r2SCAN run on CoKP (P4/nmm) finished: formation enthalpy = -0.50 eV atom⁻¹
PBE run on CsGdS₂ (R3̄m) finished: formation enthalpy = -1.85 eV atom⁻¹
r2SCAN run on CGeTaV (P3̄m1) finished: formation enthalpy = -0.51 eV atom⁻¹
r2SCAN run on Fe₂GeMn₂ (Cmcm) finished: formation enthalpy = -0.05 eV atom⁻¹
r2SCAN run on CaAu2InAl (P4/nmm) finished: formation enthalpy = -0.60 eV atom⁻¹
r2SCAN run on AuNiTe₂ (P3̄m1), no spin finished: formation enthalpy = -0.01 eV atom⁻¹
r2SCAN+rVV10 run on IrS₃Sc (Pnma) finished: formation enthalpy = -1.23 eV atom⁻¹
PBE run on Ni₄Sb₃Sc₃ (P3m1) finished: formation enthalpy = -0.73 eV atom⁻¹
PBE run on Ga₂MgN₄Si (Cmc2₁) finished: formation enthalpy = -0.75 eV atom⁻¹
r2SCAN run on Mg2GeS4 (Pnma) finished: formation enthalpy = -1.17 eV atom⁻¹
r2SCAN run on Co₅Fe₂Ti (I4/mmm) finished: formation enthalpy = -0.17 eV atom⁻¹
r2SCAN run on MnOs (Pmma) finished: formation enthalpy = -0.06 eV atom⁻¹
HSE06 run on CaF₆Pb₂ (P6̄2m) finished: formation enthalpy = -2.90 eV atom⁻¹
r2SCAN+rVV10 run on iridium disulphide (P3̄m1), no spin finished: formation enthalpy = -0.38 eV atom⁻¹; vs lab value: IrS2 (Pnma): formation enthalpy -138 kJ/mol
r2SCAN run on Cs₃TaTe₄ (R3c) finished: formation enthalpy = -1.03 eV atom⁻¹
r2SCAN run on Ta₅W₃ (P4/mmm) finished: formation enthalpy = -0.09 eV atom⁻¹